Relaxed structures from a DFT study of the aqueous cleavage of the Cd-Se bond of Cd(OH)(H2O)2-SeH (a cluster model of CdSe) by acid hydrolysis with H3O⁺; 3 further explicit waters, hydrolysis

They can include metastable forms and fragments. Learned potentials proposed many of the starting structures.

The reactants' complex (1 Cd, 15 H, 7 O and 1 Se atoms, charge +1, singlet), relaxed in B3LYP-D4 in a continuum of water:
24
pbc="F F F"
O 0.237 -0.758 -1.95
Cd 2.056 -0.521 -0.57
O 1.328 1.528 0.32
O 0.979 -1.628 1.131
Se 4.486 -0.762 -1.27
O -2.291 0.315 0.609
O -1.363 -2.134 -0.201
O -0.174 0.567 2.321
O -0.885 1.666 -1.334
H -0.225 0.114 -1.933
H 2.04 2.153 0.527
H 0.854 1.332 1.172
H 0.637 -0.928 1.737
H 0.159 -2.004 0.728
H 4.158 -0.589 -2.698
H -3.206 0.596 0.765
H -1.882 -1.353 0.112
H -1.947 0.884 -0.121
H -0.38 -1.367 -1.475
H -1.988 -2.869 -0.292
H -0.335 0.875 3.226
H -1.051 0.529 1.867
H -0.085 1.905 -0.814
H -1.123 2.448 -1.856

The products' complex (1 Cd, 15 H, 7 O and 1 Se atoms, charge +1, singlet), relaxed in B3LYP-D4 in a continuum of water:
24
pbc="F F F"
O 0.713 -2.498 0.668
Cd 0.182 -0.353 0.131
O 1.869 -0.336 -1.462
O -1.611 -0.485 1.583
Se 0.755 4.014 -0.596
O -1.195 0.132 -1.627
O 0.662 1.634 -2.887
O 1.146 1.36 1.258
O -1.298 -3.078 2.418
H 0.021 -2.863 1.274
H 1.621 0.387 -2.09
H 2.725 -0.079 -1.084
H -1.044 -3.281 3.333
H -1.6 -1.379 2.003
H -0.715 3.992 -0.478
H -0.675 0.729 -2.224
H 0.744 -3.09 -0.101
H -1.979 0.637 -1.357
H 0.721 2.438 -2.305
H 0.739 1.948 -3.801
H 1.038 2.206 0.73
H 0.713 1.531 2.111
H -1.99 -3.722 2.195
H -1.543 0.154 2.31

The products' complex (1 Cd, 15 H, 7 O and 1 Se atoms, charge +1, singlet), relaxed in B3LYP-D4 in a continuum of water:
24
pbc="F F F"
O 0.721 -2.106 0.581
Cd 0.253 -0.224 -0.707
O 2.164 -0.593 -2.019
O -1.637 0.087 0.648
Se -0.466 3.838 0.618
O -0.371 1.682 -1.892
O -0.804 -1.46 2.767
O 1.515 1.186 0.666
O -0.981 -1.555 -2.192
H 1.666 -2.193 0.783
H 2.005 -0.401 -2.958
H 2.889 -0.002 -1.76
H -0.78 -2.499 -2.085
H -1.457 -0.39 1.493
H -1.597 3.233 1.349
H -0.48 2.397 -1.207
H 0.268 -1.978 1.449
H -1.246 1.584 -2.3
H -1.396 -2.117 3.168
H -0.382 -1.006 3.514
H 0.972 2.015 0.763
H 1.599 0.83 1.565
H -0.781 -1.359 -3.122
H -1.675 1.031 0.879

The reactants' complex (1 Cd, 15 H, 7 O and 1 Se atoms, charge +1, singlet), relaxed in B3LYP-D4 in a continuum of water:
24
pbc="F F F"
O -1.401 0.682 -0.859
Cd 0.909 0.178 -0.554
O 0.872 2.495 0.187
O -0.046 -0.474 1.618
Se 3.444 -0.355 -0.207
O 0.928 1.018 -2.838
O -1.465 -2.659 0.762
O -1.4 1.906 1.625
O 0.097 -1.927 -1.408
H -1.018 1.048 1.919
H 1.652 2.675 0.735
H 0.105 2.526 0.803
H 0.657 -0.736 2.234
H -0.573 -1.292 1.443
H 3.17 -1.692 0.352
H 0.847 1.986 -2.844
H -2.424 -2.542 0.662
H -1.526 1.254 -1.632
H -1.662 1.225 -0.084
H -1.356 -3.526 1.186
H -1.98 2.218 2.335
H 1.794 0.841 -3.24
H -0.468 -2.308 -0.696
H 0.843 -2.541 -1.499
